DFT results

YRuAl11 (P-1), neutral Al vacancy (next to 9 Al, 1 Ru and 2 Y), 26-atom cell by r2SCAN meta-GGA => near-Fermi-level density of states (DOS, window half-width ≈ 0.4 eV) 0.369 states/eV per atom